Calculated properties

With SevenNet-l3i5 (machine-learned potential), we obtain for Zn3WN4 (Pmn21) a formation enthalpy of -0.3 eV per atom.